Computed values

1. Al2CS (I-42d), compare: mixture: PBEsol against the same mixture relaxed again energy in PBEsol above the mixture of its competing phases -22 meV per atom
2. Th2GeN2 (I4/mmm), compare: mixture: PBEsol against the same mixture relaxed again energy in PBEsol above the mixture of its competing phases 95 meV per atom